Calculated properties

crystal  system  method  remark  mean harmonic wavenumber weighted by IR intensity [cm-1]
hydroxylated (101) face of α-cristobalite SiO₂ with 4.9 OH nm⁻² present as single silanols  band of the C-H stretch of CH2 bonded to C and N (the lower in wavenumber of 2 such; 3 modes per cell) at the reacting site after the step O-H* + Hf(NEt2)4 → O-Hf(NEt2)3* + HNEt2, supercell cross-section 1.6 nm²  PBEsol  such values missed their lab check in r2SCAN+rVV10; the product may have lower forms  2857